The reaction Hf(OiPr)4 → Hf(OiPr)3* + OiPr* (Hf(OiPr)4 = tetraisopropoxohafnium) on clean Mo(110) surface (1.54 nm² surface unit cell) was studied in rev-vdW-DF2//r2SCAN+rVV10 (remark: r2SCAN+rVV10 missed its lab check on barriers), where its activation energy from the adsorbed state equals 0.46 eV and its E_TS relative to the separated reactants equals -2.70 eV.
Within B2GP-PLYP-D3(BJ)//ωB97X-D3(BJ), the gas-phase dissociative electron attachment e⁻ + HfCp2H2 → HfCp2H + H⁻ (remark: not checked against measurements) is found to have a reaction threshold energy from thermochemistry at 0 K of 2.59 eV.